First-principles data

crystal & symmetry & case & functional & remark & result \\
\hline
Si & - & pair made of Fe in an interstitial position and substitutional Sn, defect charge +1, electron spin 3/2, point symmetry close to C_2v & DD-PBE0 on HSE06 geometries & - & sum of Fe atomic spin populations 2.53 electrons; sum of Si atomic spin populations 0.41 electrons; sum of Sn atomic spin populations 0.06 electrons \\
gas-phase abstraction Ru(dmbd)(CO)3 + CH3 → Ru(CH3C(CH2)C(CH2)CH2)(CO)3 + CH4 & - & dmbd: 2,3-dimethylbutadiene & r²SCAN-D4//ωB97X-D3(BJ) & the same calculation in ωB97M-V missed its lab check on activation energies & activation enthalpy at 298 K relative to the separated reactants on the doublet surface 26.7 kJ mol⁻¹ \\
neutral Pd atom interacting with a neutral Bi atom in vacuum & - & vs. Ecm, classical scattering on the repulsive part of V(r), lowest state found & scalar-relativistic CCSD(T) & not checked against measurements & momentum-transfer cross section at 100 eV 5.78 Å²; momentum-transfer cross section at 300 eV 3.84 Å² \\
ZrO2 & Pca21 & Si on Zr's site & r²SCAN & this charge state isn't settled & Bader charge of the Si atom in charge state +4 3.31 e; Bader charge of the Si atom in charge state +2 3.29 e \\
AlMe2Cl adsorbed on bare cubic TaN(100), distorted & - & molecular adsorbate, areal density 0.65 nm⁻² & vdW-DF2 & the same calculation in r2SCAN+rVV10 missed its lab check; the thin slab distorts; the surface is metastable, as it has a lower form & E(adsorbate/surface) − E(surface) − ½E([AlMe2Cl]2) -1.47 eV \\
adsorbate-free Ru(0001) & - & one impact of a neutral 25 eV Ar atom, launched straight down at a 0 K slab, toward a spot 0.1 Å from the highest Ru atom, on a line 0.10 Å from a top Ru and 1.48 Å from another Ru 2.0 Å below the top & r²SCAN molecular dynamics & one trajectory, not a mean & residual kinetic energy of the retained atoms when the run ends at 145 fs 4.90 eV; final ΔE_pot (t = 145 fs) 12.42 eV; E_diss (damping into the surrounding solid, end of the 145 fs run) 0.82 eV \\
HfZrO4 & P21 & La on the Zr site, alloy with ordered site occupancies & HSE06 & the carriers may be the host's own; a charge may not be stable; not checked against measurements & most positive stable charge 1 e \\
amorphous In-Ga-Zn-O (In:Ga:Zn = 1:1:2) & - & O atom (neighbours Ga at 1.91 Å (which has 4 O), Zn at 2.00 Å (4 O), Zn at 2.03 Å (4 O), In at 2.27 Å (4 O); 2.77 Å from the defect) at an O vacancy (charge +1; the missing O was bonded to 1 In and 2 Zn; nearest metals Zn at 2.0 Å, Zn at 2.3 Å, In at 2.3 Å, Ga at 3.3 Å and Ga at 3.5 Å) & HSE06 on r²SCAN geometries & a learned potential made the glass; it may ionize in a larger cell; this form is never the stable one in HSE06 & s-orbital spin population in the atom's PAW sphere 0.014 electrons; on-site p spin magnetisation within the PAW radius 0.030 electrons \\
stepped H-terminated 4H-SiC(0001) surface with bilayer-high steps & - & reaction SiCl2(g) + H* → SiHCl2* (insertion in a surface bond) at a surface C atom at a step's edge, A = 2.62 nm² per surface cell & RPBE//r²SCAN+rVV10 & not checked against measurements & adsorption energy of the reactant before it reacts (negative values mean binding) 0.21 eV; reaction energy relative to the separated reactants -0.17 eV \\
a rearranged form of bare β-Ga2O3(010), after adsorbing 5.1 HCl per nm² & - & 1.37 nm² cell & r²SCAN+rVV10 & a rebuilt layer, which a real surface needn't reach; from a provisional projection & ⟨ICOHP⟩ of H–O bonds, added H bound to 1 O -8.88 eV; ⟨ICOBI⟩(H–O), added H, CN_O = 1 0.74 \\
m-HfO2(001) with TiN(111) top and bottom electrodes & - & O atom (bonded to 3 Hf at 1.99 to 2.11 Å; 3.3 Å into the monoclinic HfO2(001) from the electrode's outer plane) in a stack & LAK ΔSCF on r²SCAN geometries & atoms' shifts narrowly missed their lab check; one small model of the interface; the oxide's binding energies are probably too high & O 1s XPS peak position in binding energy (EF = 0, calibrated to one measured peak) 531.29 eV \\
the reaction Co(CH2CHCH2)* → Co(CH2CHCH)* + H* on Si-terminated CoSi2(111) & - & - & rev-vdW-DF2 & this method puts whole depositions too far uphill & reaction energy for separately adsorbed reactants and products 0.45 eV \\
B32 NaTl & - & r²SCAN geometry & r²SCAN with spin–orbit coupling + Boltzmann transport with a constant mean free path & not checked against measurements; the lattice has imaginary phonons at 295 K in one or more functionals & orbital contribution to the transverse MR ratio (3-axis avg., B·λ = 100 T·nm) 3.1 %; orbital contribution to the transverse MR ratio (3-axis avg., B·λ = 1000 T·nm) 120 %; longitudinal orbital MR (three-axis average, field × mean free path = 100 T nm) 1.0 %; longitudinal orbital MR (three-axis average, field × mean free path = 1000 T nm) 19 % \\
amorphous-phase InGaZnO4 & - & In atom (neighbours O at 2.06, 2.09, 2.11 and 2.17 Å; nearest metal Zn at 2.98 Å; 2.07 Å from the defect) at an O vacancy (charge +1; the missing O was bonded to 3 In and 1 Ga; nearest metals In at 2.1 Å, In at 2.2 Å, In at 2.3 Å, Ga at 2.3 Å and Ga at 3.3 Å) & HSE06 on r²SCAN geometries & not checked against measurements; a learned potential made the glass; it may ionize in a larger cell; this method's Ga and In couplings were 30 to 70% too small in two measured radicals; the isotropic part lacks core polarization; this form is never the stable one in HSE06 & isotropic ¹¹⁵In HFCC 896 MHz; smallest-magnitude principal value of the ¹¹⁵In hyperfine tensor 859 MHz; ¹¹⁵In A-tensor principal value (middle by absolute value) 862 MHz; A_max(¹¹⁵In) (hyperfine principal value of largest magnitude) 965 MHz \\
the reaction Mo(cyclo[CCHCHCHCHCH])(C6H6)* → Mo(C6H6)* + cyclo[CCHCHCHCHCH]* on Si-terminated Mo3Si(110) & - & - & rev-vdW-DF2 & this method missed its lab check & transition-state energy relative to the adsorbed reactant 0.44 eV \\
fragmentation of surface-bound COH into surface-bound OH and a carbon adatom on the silicon-terminated (021) face of C49 TiSi2 (axes chosen so that a < c < b) & - & - & r²SCAN+rVV10//rev-vdW-DF2 & the same calculation in rev-vdW-DF2 missed its lab check & transition-state energy relative to the adsorbed reactant 0.28 eV \\
surface reaction Ti(C2H4)(CH3)Cl2_ads → Ti(CH3)Cl2_ads + C2H4_ads on Al3Ti(110), Al termination & - & - & optB88-vdW//rev-vdW-DF2 & the same calculation in rev-vdW-DF2 missed its lab check & transition-state energy relative to the adsorbed reactant 0.54 eV \\
elementary step NH2N* + * → NH2* + N* on Mo(321) & - & - & harmonic transition-state theory on RPBE//rev-vdW-DF2 & - & log10 kf(200 °C) in s⁻¹ 7.4; log10 kf(300 °C) in s⁻¹ 8.5; log10 kf(400 °C) in s⁻¹ 9.3; log10 of the reverse rate constant in s⁻¹ at 300 °C, per site at unit coverages -13.7 \\
clean MgO(100) & - & surface O atom (bonded to 4 Mg, and to W of the adsorbate; 0.5 Å above the adsorbate-free surface's top heavy atom) beside intact adsorbed WF6, coverage = 0.71/nm2 & PBEsol ΔSCF on r²SCAN+rVV10 geometries & its lab check passed, but had no case like this; a bond of the surface opens; less sure, as electrons probably drifted into a level that the hole pulls down & oxygen 1s ionisation energy referred to the adsorbate-free surface's vacuum level after calibration against a single measured line 535.65 eV; O 1s binding energy shift relative to the substrate peak 1.62 eV \\
interstitial H near the interface of amorphous SiO2 on amorphous InGaZnO4 & - & 1.0 Å into the amorphous InGaZnO4 from interface 1, bonded to 1 O at charge +1, bonded to 2 Ga at charge -1 & HSE06 & one site in one model; one charge is only metastable; this method missed its lab check & Fermi level above the amorphous SiO2 VBM at which charge states +1 and -1 have equal formation energy 4.15 eV; (+1/-1) charge transition level below the CBM of amorphous SiO2 3.32 eV \\
gaseous MoO2Et & - & name: ethyldioxomolybdenum & ωB97X-D3(BJ) & - & Hirshfeld partial charge on molybdenum 0.78 e; Hirshfeld net atomic charge on each oxygen -0.39 e; net Hirshfeld charge on the Et ligand 0.01 e; spin population (Hirshfeld) of the molybdenum atom 0.86; Hirshfeld ρs per O atom 0.03; net Hirshfeld spin population (α − β) on CH2CH3 0.08 \\
the reaction SiHOC(CH3)(CHC(CH3)(O))* → SiOC(CH3)(CHC(CH3)(O))* + H* on Ir(111) & - & - & harmonic transition-state theory on rev-vdW-DF2 & this method missed its lab check on barriers & log10 kf(200 °C) in s⁻¹ 9.7; log10 kf(300 °C) in s⁻¹ 10.3; log10 kf(400 °C) in s⁻¹ 10.7; log10 of the reverse rate constant in s⁻¹ at 300 °C, per site at unit coverages 9.9 \\
α-quartz SiO2 & - & B in an interstitial position, charge +2, spin 1/2, about C1 symmetry, nucleus: B with 3 O at 1.48 to 1.54 Å and 1 Si at 2.33 Å, part of the defect and with the most spin & HSE06 & this charge is never the stable one & CQ(¹¹B) -1.91 MHz; quadrupolar asymmetry parameter ηQ 0.43; atomic spin population (Voronoi partitioning) 0.729 electrons; s-orbital spin population in the atom's PAW sphere 0.131 electrons; spin-up minus spin-down p occupation in the atom's PAW sphere 0.305 electrons \\
product complex of the gas-phase ligand exchange NbF5 + Al(N(CH3)2)3 → Nb(N(CH3)2)F4 + Al(N(CH3)2)2F & - & spin singlet & ωB97X-D3(BJ) & - & molar entropy at 298 K and 1 bar referenced to the isolated reactants -200.7 J/(mol K); Nb···N separation in the additional bonding contact between the reactants 2.20 Å; Nb-N Mayer bond order (extra bond between the reactants) 0.60; Hirshfeld group charge Q of the atoms originating from the first reactant -0.19 e \\